DFT results

r²SCAN gives Sc4CoAu3 [P4/mmm, no. 123] a formation energy of -0.72 eV per atom.

r2SCAN+rVV10 gives CuSbTe3 [P21/m] a formation energy of 0.00 eV per atom.

r²SCAN predicts that Ba2SrU3N8 [R3m, no. 160] has a formation energy of -1.36 eV per atom.

r²SCAN gives BaCu7Zn5 [Imm2, no. 44] a formation energy of -0.02 eV per atom.

r²SCAN gives BaPdO3 [P6_3/mmc, no. 194] a formation energy of -1.64 eV per atom.

r²SCAN predicts that Fr3RhH6 [Fm-3m, no. 225] has a formation energy of -0.34 eV per atom.

r²SCAN predicts that Sr2Pd5Ag12 [R-3m, no. 166] has a formation energy of -0.20 eV per atom.

r²SCAN predicts that NaLiTi3O7 [Fmmm, no. 69] has a formation energy of -3.07 eV per atom.

r²SCAN gives HfTaFe [I4mm, no. 107] a formation energy of -0.04 eV per atom.

r²SCAN gives Ta2Co2Rh [P4/mbm] a formation energy of -0.25 eV per atom.

r²SCAN predicts that Zr3Ti3GeSi2 [P-62m, no. 189] has a formation energy of -0.82 eV per atom.

r2SCAN+rVV10 predicts that C5H12GaN [P21/c] has a formation energy of -0.14 eV per atom.

r2SCAN+rVV10 predicts that TlLa2AgS4 [Cmcm] has a formation energy of -1.67 eV per atom.

r2SCAN+rVV10 predicts that Ni2CoTe3 [P21/m] has a formation energy of -0.11 eV per atom.

r²SCAN gives FeTi5N6 [C2/m] a formation energy of -1.63 eV per atom.

r²SCAN predicts that ordered SrNi2Sb0.5As1.5 [P-4m2, no. 115] has a formation energy of -0.63 eV per atom.